compound  case  method  remark  formation energy at the VBM for charge state +6 [eV]
zircon (ZrSiO4)  substitutional Se on the O site, each chemical potential set to the energy per atom of the pure element  HSE06  an unsure finite-size correction; not checked against measurements  -3.90